## an N dangling bond (backed by three Ga) with added F near the interface of Al2O3 on Al0.25Ga0.75N(0001), 1.2 Å into the Al0.25Ga0.75N from interface 2, the N face, (000-1), of Al0.25Ga0.75N against Al2O3
HSE06 results
remark: one site in one model; the site was built around H, so may be tight; a lower structure may be missing; the passivant doesn't stay bonded at the defect; the defect moves or rebonds away from this site; its depth differs with its charge; not checked against measurements
F binding energy, interstitial reference 5.1 Å into the Al0.25Ga0.75N (positive = bound), EF at the Al0.25Ga0.75N midgap: 2.27 eV
energy gained by moving F from an interstitial site 5.1 Å into Al0.25Ga0.75N to the bound site, EF at the conduction-band edge of Al0.25Ga0.75N: 2.19 eV